Computed values

1. one O2 molecule on free-standing monolayer h-BN with a ten-atom hole (two fused rings) whose 8 rim atoms each carry one H, the relaxed defect's two sides differ, and one is called the upper: r2SCAN+rVV10 (remark: r2SCAN+rVV10 missed its lab check on the few such cases measured; bonds of the sheet break open; the molecule pulls one of the sheet's atoms from its place; one such state, which may not be the lowest) chemisorbed-state energy referenced to the gas phase -2.07 eV